Computed values

[MACE-MPA-0+D3(BJ) (machine-learned potential)] trigonal Cs3Sb2Br9, +1% strain applied along the [1-100] axis: lowest zone-center optical phonon frequency (negative if imaginary) = 18.04 1/cm